Calculated properties

LaRu3GeSi [P63/mmc, #194] was studied in PBEsol, where its volume equals 16.7 Å³ per atom.